Simulation summary

amorphous In-Ga-Zn oxide (In:Ga:Zn = 1:1:4), O atom (neighbours Ga at 1.85 Å (which has 4 O), Ga at 1.86 Å (3 O), Zn at 1.99 Å (5 O); 2.97 Å from the defect) at an O vacancy holding one H (charge 0; as H on metal; the missing O was bonded to 1 Ga and 2 Zn; nearest metals Zn at 1.7 Å, Ga at 1.8 Å, Zn at 2.1 Å, Zn at 3.1 Å and Zn at 3.2 Å) by r2SCAN (remark: not checked against measurements; a learned potential made the glass; it may ionize in a larger cell; this form is never the stable one in HSE06) -> ¹⁷O isotropic hfcc -56.3 MHz, oxygen-17 principal hyperfine parameter A of smallest magnitude -48.2 MHz, oxygen-17 principal hyperfine parameter A of intermediate magnitude -48.3 MHz, principal ¹⁷O HFCC (largest in magnitude) -72.4 MHz
amorphous form of InGaZnO4, O atom (neighbours Ga at 1.87 Å (which has 3 O), In at 2.04 Å (5 O), In at 2.27 Å (5 O), Zn at 2.31 Å (4 O); 2.82 Å from the defect) at an O vacancy holding one H (charge 0; as H on metal; the missing O was bonded to 3 In and 1 Zn; nearest metals Zn at 1.8 Å, In at 2.2 Å, In at 2.4 Å, In at 2.6 Å and Zn at 3.0 Å) by r2SCAN (remark: not checked against measurements; a learned potential made the glass; it may ionize in a larger cell; this form is never the stable one in HSE06) -> ¹⁷O isotropic hfcc -80.0 MHz, oxygen-17 principal hyperfine parameter A of smallest magnitude -66.0 MHz, oxygen-17 principal hyperfine parameter A of intermediate magnitude -66.0 MHz, principal ¹⁷O HFCC (largest in magnitude) -107 MHz
amorphous GaZnO_x (Ga/Zn = 1/1), O atom (neighbours Ga at 1.90 Å (which has 4 O), Zn at 1.99 Å (4 O), Zn at 2.00 Å (4 O), Zn at 2.04 Å (3 O); 3.24 Å from the defect) at an O vacancy with one H 2.5 Å away (charge 0; as H on metal; the missing O was bonded to 1 Ga and 2 Zn; the metals nearest to the vacant site are Ga at 1.6 Å, Zn at 1.7 Å, Zn at 2.3 Å, Ga at 3.2 Å and Ga at 3.4 Å) by LAK on r2SCAN geometries (remark: not checked against measurements; a learned potential made the glass; this form is never the stable one in HSE06) -> ¹⁷O isotropic hfcc -30.3 MHz, oxygen-17 principal hyperfine parameter A of smallest magnitude -22.2 MHz, oxygen-17 principal hyperfine parameter A of intermediate magnitude -22.4 MHz, principal ¹⁷O HFCC (largest in magnitude) -46.4 MHz
amorphous 1:4:1 indium-gallium-zinc oxide, O atom (neighbours Ga at 1.84 Å (which has 4 O), Ga at 1.85 Å (3 O), Zn at 1.97 Å (4 O); 3.04 Å from the defect) at an O vacancy with one H 4.3 Å away (charge 0; as H on metal; the missing O was bonded to 3 Ga; the metals nearest to the vacant site are Ga at 1.7 Å, Zn at 2.0 Å, In at 2.1 Å, Ga at 3.1 Å and Zn at 3.4 Å) by HSE06 on r2SCAN geometries (remark: not checked against measurements; a learned potential made the glass; this form is never the stable one in HSE06) -> ¹⁷O isotropic hfcc -46.5 MHz, oxygen-17 principal hyperfine parameter A of smallest magnitude -31.3 MHz, oxygen-17 principal hyperfine parameter A of intermediate magnitude -31.9 MHz, principal ¹⁷O HFCC (largest in magnitude) -76.2 MHz
amorphous 1:2:1 indium-gallium-zinc oxide, O atom (neighbours Ga at 1.85 Å (which has 4 O), Ga at 2.03 Å (5 O), In at 2.21 Å (4 O); 3.55 Å from the defect) at an O vacancy with one H 3.4 Å away (charge 0; as H on metal; the missing O was bonded to 1 In, 2 Ga and 1 Zn; the metals nearest to the vacant site are In at 1.8 Å, Zn at 2.0 Å, Ga at 2.5 Å, Ga at 3.2 Å and Ga at 3.3 Å) by HSE06 on r2SCAN geometries (remark: not checked against measurements; a learned potential made the glass; this form is never the stable one in HSE06) -> ¹⁷O isotropic hfcc -31.4 MHz, oxygen-17 principal hyperfine parameter A of smallest magnitude -20.5 MHz, oxygen-17 principal hyperfine parameter A of intermediate magnitude -20.7 MHz, principal ¹⁷O HFCC (largest in magnitude) -53.1 MHz
amorphous 2:3:1 indium-gallium-zinc oxide, O atom (neighbours Zn at 1.85 Å (which has 3 O), In at 2.06 Å (4 O), In at 2.10 Å (6 O); 3.24 Å from the defect) at an O vacancy with one H 6.0 Å away (charge 0; as H on metal; the missing O was bonded to 1 In and 2 Ga; the metals nearest to the vacant site are In at 2.0 Å, Zn at 2.2 Å, Ga at 2.5 Å, Ga at 3.0 Å and In at 3.1 Å) by LAK on r2SCAN geometries (remark: not checked against measurements; a learned potential made the glass; this form is never the stable one in HSE06) -> ¹⁷O isotropic hfcc -63.0 MHz, oxygen-17 principal hyperfine parameter A of smallest magnitude -53.2 MHz, oxygen-17 principal hyperfine parameter A of intermediate magnitude -53.4 MHz, principal ¹⁷O HFCC (largest in magnitude) -82.3 MHz
amorphous GaZnO_x (Ga/Zn = 2/1), O atom (neighbours Ga at 1.81 Å (which has 3 O), Zn at 1.92 Å (4 O), Zn at 1.95 Å (4 O); 2.14 Å from the defect) at an O vacancy (charge +1; the missing O was bonded to 2 Ga and 1 Zn; nearest metals Ga at 1.7 Å, Ga at 1.8 Å, Zn at 2.1 Å, Zn at 3.1 Å and Ga at 3.3 Å) by LAK on r2SCAN geometries (remark: not checked against measurements; a learned potential made the glass; this form is never the stable one in HSE06) -> ¹⁷O isotropic hfcc -68.0 MHz, oxygen-17 principal hyperfine parameter A of smallest magnitude -52.4 MHz, oxygen-17 principal hyperfine parameter A of intermediate magnitude -52.7 MHz, principal ¹⁷O HFCC (largest in magnitude) -99.1 MHz
amorphous 5:1:6 indium-gallium-zinc oxide, O atom (neighbours Zn at 2.05 Å (which has 4 O), In at 2.15 Å (6 O), In at 2.20 Å (5 O), In at 2.31 Å (5 O); 3.27 Å from the defect) at an O vacancy holding one H (charge 0; as H on metal; the missing O was bonded to 1 In, 1 Ga and 2 Zn; nearest metals Ga at 1.6 Å, In at 2.0 Å, Zn at 2.6 Å, Zn at 2.7 Å and Zn at 2.7 Å) by r2SCAN (remark: not checked against measurements; a learned potential made the glass; it may ionize in a larger cell; this form is never the stable one in HSE06) -> ¹⁷O isotropic hfcc -56.7 MHz, oxygen-17 principal hyperfine parameter A of smallest magnitude -47.0 MHz, oxygen-17 principal hyperfine parameter A of intermediate magnitude -47.1 MHz, principal ¹⁷O HFCC (largest in magnitude) -76.0 MHz
amorphous 1:3:2 indium-gallium-zinc oxide, O atom (neighbours Ga at 1.88 Å (which has 3 O), Ga at 1.88 Å (5 O), In at 2.13 Å (5 O); 3.28 Å from the defect) at an O vacancy holding one H (charge 0; as H on metal; the missing O was bonded to 2 Ga and 1 Zn; nearest metals Ga at 2.0 Å, Zn at 2.0 Å, Ga at 2.1 Å, Ga at 3.4 Å and Zn at 3.9 Å) by r2SCAN (remark: not checked against measurements; a learned potential made the glass; this form is never the stable one in HSE06) -> ¹⁷O isotropic hfcc -70.2 MHz, oxygen-17 principal hyperfine parameter A of smallest magnitude -60.9 MHz, oxygen-17 principal hyperfine parameter A of intermediate magnitude -61.6 MHz, principal ¹⁷O HFCC (largest in magnitude) -88.1 MHz
amorphous 3:2:1 indium-gallium-zinc oxide, O atom (neighbours Ga at 1.90 Å (which has 3 O), Ga at 1.90 Å (4 O), In at 2.18 Å (5 O), In at 2.53 Å (6 O); 3.23 Å from the defect) at an O vacancy with one H 3.4 Å away (charge 0; as H on metal; the missing O was bonded to 1 Ga and 3 Zn; the metals nearest to the vacant site are Zn at 1.7 Å, Ga at 1.8 Å, Zn at 2.0 Å, In at 3.2 Å and Ga at 3.5 Å) by r2SCAN (remark: not checked against measurements; a learned potential made the glass; this form is never the stable one in HSE06) -> ¹⁷O isotropic hfcc -35.4 MHz, oxygen-17 principal hyperfine parameter A of smallest magnitude -22.8 MHz, oxygen-17 principal hyperfine parameter A of intermediate magnitude -22.8 MHz, principal ¹⁷O HFCC (largest in magnitude) -60.6 MHz
amorphous 2:1:3 indium-gallium-zinc oxide, O atom (neighbours Zn at 1.94 Å (which has 4 O), Zn at 2.00 Å (4 O), In at 2.11 Å (5 O), In at 2.44 Å (4 O); 3.03 Å from the defect) at an O vacancy with one H 3.0 Å away (charge 0; as H on metal; the missing O was bonded to 2 In and 2 Zn; the metals nearest to the vacant site are In at 1.8 Å, Zn at 2.1 Å, Zn at 2.1 Å, Zn at 2.5 Å and Zn at 3.4 Å) by HSE06 on r2SCAN geometries (remark: not checked against measurements; a learned potential made the glass; the structure isn't a minimum in HSE06; this form is never the stable one in HSE06) -> ¹⁷O isotropic hfcc -41.1 MHz, oxygen-17 principal hyperfine parameter A of smallest magnitude -30.0 MHz, oxygen-17 principal hyperfine parameter A of intermediate magnitude -30.2 MHz, principal ¹⁷O HFCC (largest in magnitude) -63.1 MHz